DFT results

At the r²SCAN+rVV10 level, cluster of 6 Al atoms on freestanding single-layer MoS$_{2}$ with one S vacancy per 16 top-layer S sites (lowest form found, unreacted with the surface) (remark: this method missed its lab check; each separated part has a vacancy of its own) shows an energy released per atom when isolated adatoms aggregate into the cluster (positive if exothermic) of -0.12 eV, an energy cost of splitting off one atom as an isolated adatom of -0.12 eV, an energy to split into supported clusters of 4 and 2 atoms of -1.04 eV and an energy to split into supported clusters of 3 and 3 atoms of -0.72 eV. At the r²SCAN+rVV10 level, a 2-atom Pt cluster on bare ZrN(100) (lowest form found, unreacted with the surface) (remark: this method missed its lab check) shows an energy released per atom when isolated adatoms aggregate into the cluster (positive if exothermic) of 0.12 eV, an energy cost of splitting off one atom as an isolated adatom of 0.24 eV, an E$_{form}$ per atom (vs. bulk metal) of 0.68 eV and an energy released per atom on forming the adsorbed cluster from free gas-phase atoms (positive if exothermic) of 5.43 eV. According to HSE06+D3(BJ)//r²SCAN+rVV10, a 4-atom Ru cluster on bare AlN(10-10) (lowest form found, unreacted with the surface) (remark: the same calculation in r2SCAN+rVV10 missed its lab check; a larger cell may hold a lower, longer shape) has an energy released per atom when isolated adatoms aggregate into the cluster (positive if exothermic) of 0.90 eV, an energy released per atom on forming the adsorbed cluster from free gas-phase atoms (positive if exothermic) of 3.86 eV and an energy to split into supported clusters of 2 and 2 atoms of 0.53 eV. At the r²SCAN+rVV10 level, a 4-atom Al cluster on bare Si(100), with buckled dimers (p(2×2)) (lowest form found, unreacted with the surface) (remark: this method missed its lab check; the flat form isn't level) shows an energy released per atom when isolated adatoms aggregate into the cluster (positive if exothermic) of 0.45 eV, an energy cost of splitting off one atom as an isolated adatom of -0.07 eV, an E$_{form}$ per atom (vs. bulk metal) of 0.01 eV, an energy released per atom on forming the adsorbed cluster from free gas-phase atoms (positive if exothermic) of 3.73 eV and an energy to split into supported clusters of 2 and 2 atoms of -0.79 eV. According to RPBE, a 4-atom Mn cluster on TiN(111) terminated by a complete NH layer at the positions of the next N layer (lowest form found, unreacted with the surface) (remark: the same calculation in r2SCAN+rVV10 missed its lab check; rests on an intact structure that is metastable against reacting with the surface; an idealized termination) has an energy released per atom when isolated adatoms aggregate into the cluster (positive if exothermic) of 0.19 eV, an energy cost of splitting off one atom as an isolated adatom of 0.41 eV, an energy released per atom on forming the adsorbed cluster from free gas-phase atoms (positive if exothermic) of 1.73 eV and an energy to split into supported clusters of 2 and 2 atoms of 0.48 eV. At the RPBE level, Mo_6 on tetragonal W$_{2}$N (β-Mo$_{2}$N type), clean (001) surface (lowest form found, unreacted with the surface) (remark: the same calculation in r2SCAN+rVV10 missed its lab check; rests on an intact structure that is metastable against reacting with the surface; the surface is metastable, as it has a lower form) shows an energy released per atom when isolated adatoms aggregate into the cluster (positive if exothermic) of 0.73 eV, an energy cost of splitting off one atom as an isolated adatom of 0.87 eV, an E$_{form}$ per atom (vs. bulk metal) of 1.10 eV, an energy released per atom on forming the adsorbed cluster from free gas-phase atoms (positive if exothermic) of 4.55 eV, an energy to split into supported clusters of 4 and 2 atoms of 1.22 eV and an energy to split into supported clusters of 3 and 3 atoms of 1.61 eV. According to r²SCAN+rVV10, Ru_4 adsorbed on F-covered α-cristobalite SiO$_{2}$(101) (4.9 F/nm²) (lowest form found, unreacted with the surface) (remark: this method missed its lab check; rests on an intact structure that is metastable against reacting with the surface; the program warned about an electronic state) has an energy released per atom when isolated adatoms aggregate into the cluster (positive if exothermic) of 2.42 eV, an energy cost of splitting off one atom as an isolated adatom of 3.38 eV, an E$_{form}$ per atom (vs. bulk metal) of 3.74 eV, an energy released per atom on forming the adsorbed cluster from free gas-phase atoms (positive if exothermic) of 2.93 eV and an energy to split into supported clusters of 2 and 2 atoms of 5.14 eV. According to rev-vdW-DF2, a supported Sn_6 cluster on hydroxylated α-Al$_{2}$O$_{3}$(0001) at a bridging-OH density of 15.3 nm⁻² (lowest form found, unreacted with the surface) (remark: the same calculation in r2SCAN+rVV10 missed its lab check) has an energy released per atom when isolated adatoms aggregate into the cluster (positive if exothermic) of 1.56 eV, an energy to split into supported clusters of 4 and 2 atoms of 2.20 eV and an energy to split into supported clusters of 3 and 3 atoms of 3.66 eV. According to r²SCAN+rVV10, a 5-atom Mg cluster on bare cubic TaN(100), distorted (lowest form found, unreacted with the surface) (remark: this method missed its lab check; a larger cell may hold a lower, longer shape; the slab's magnetism may be an artefact; a soft, vacancy-free slab, unlike the real crystal) has an energy released per atom when isolated adatoms aggregate into the cluster (positive if exothermic) of 0.43 eV, an E$_{form}$ per atom (vs. bulk metal) of 0.05 eV, an energy released per atom on forming the adsorbed cluster from free gas-phase atoms (positive if exothermic) of 1.76 eV and an energy to split into supported clusters of 3 and 2 atoms of 0.36 eV. According to r²SCAN+rVV10, Ti_6 cluster supported on a WSe$_{2}$ monolayer (lowest form found, unreacted with the surface) (remark: this method missed its lab check; rests on an intact structure that is metastable against reacting with the surface; the program warned about an electronic state) has an energy released per atom when isolated adatoms aggregate into the cluster (positive if exothermic) of 1.43 eV, an energy cost of splitting off one atom as an isolated adatom of 1.97 eV, an E$_{form}$ per atom (vs. bulk metal) of 1.90 eV, an energy released per atom on forming the adsorbed cluster from free gas-phase atoms (positive if exothermic) of 2.97 eV, an energy to split into supported clusters of 4 and 2 atoms of 2.85 eV and an energy to split into supported clusters of 3 and 3 atoms of 1.94 eV. According to HSE06+D3(BJ)//r²SCAN+rVV10, Mo 2-mer on monolayer hexagonal BN (lowest form found, unreacted with the surface) (remark: the same calculation in r2SCAN+rVV10 missed its lab check; the flat form isn't level) has an energy released per atom when isolated adatoms aggregate into the cluster (positive if exothermic) of 1.15 eV, an energy cost of splitting off one atom as an isolated adatom of 2.31 eV and an energy released per atom on forming the adsorbed cluster from free gas-phase atoms (positive if exothermic) of 1.53 eV. According to DFT (PBEsol), a 2-atom Rh cluster on Cu(111) (lowest form found, unreacted with the surface) (remark: the same calculation in r2SCAN+rVV10 missed its lab check) has an energy released per atom when isolated adatoms aggregate into the cluster (positive if exothermic) of 0.52 eV, an energy cost of splitting off one atom as an isolated adatom of 1.04 eV, an E$_{form}$ per atom (vs. bulk metal) of 1.97 eV and an energy released per atom on forming the adsorbed cluster from free gas-phase atoms (positive if exothermic) of 4.70 eV. According to r²SCAN+rVV10, platinum cluster (n = 5) on a bare GaN(10-10) substrate (lowest form found, unreacted with the surface) (remark: this method missed its lab check; a larger cell may hold a lower, longer shape) has an energy released per atom when isolated adatoms aggregate into the cluster (positive if exothermic) of 0.85 eV, an energy cost of splitting off one atom as an isolated adatom of 1.44 eV, an E$_{form}$ per atom (vs. bulk metal) of 1.18 eV, an energy released per atom on forming the adsorbed cluster from free gas-phase atoms (positive if exothermic) of 4.93 eV and an energy to split into supported clusters of 3 and 2 atoms of 2.01 eV. According to DFT (PBEsol), a 2-atom W cluster on β-Si3N4(0001) with 6.0 Si-H and 6.0 NH per nm² (lowest form found, including any reaction with the surface) (remark: the same calculation in r2SCAN+rVV10 missed its lab check; it reacts with the surface, and a lower structure may well be missing) has an energy released per atom when isolated adatoms aggregate into the cluster (positive if exothermic) of 1.19 eV, an E$_{form}$ per atom (vs. bulk metal) of 4.05 eV and an energy released per atom on forming the adsorbed cluster from free gas-phase atoms (positive if exothermic) of 5.10 eV. According to DFT (PBEsol), a 4-atom W cluster on monolayer MoSe2 (lowest form found, unreacted with the surface) (remark: the same calculation in r2SCAN+rVV10 missed its lab check; rests on an intact structure that is metastable against reacting with the surface) has an energy released per atom when isolated adatoms aggregate into the cluster (positive if exothermic) of 3.38 eV, an energy cost of splitting off one atom as an isolated adatom of 5.46 eV, an E$_{form}$ per atom (vs. bulk metal) of 3.82 eV, an energy released per atom on forming the adsorbed cluster from free gas-phase atoms (positive if exothermic) of 5.33 eV and an energy to split into supported clusters of 2 and 2 atoms of 6.56 eV. At the DFT (PBEsol) level, Sn_5 cluster adsorbed on W(110) (lowest form found, unreacted with the surface) (remark: the same calculation in r2SCAN+rVV10 missed its lab check) shows an energy released per atom when isolated adatoms aggregate into the cluster (positive if exothermic) of 0.16 eV, an energy cost of splitting off one atom as an isolated adatom of 0.10 eV and an energy to split into supported clusters of 3 and 2 atoms of 0.05 eV.